According to LDA, wurtzite GaN with Ca on 16.7% of the cation sites and Ge on 16.7% of the cation sites (stress-free, one quasi-random Ga32Ca8Ge8N48 cell) (remark: not checked against measurements) has a longitudinal sound speed along c at open circuit of 7.25 km/s.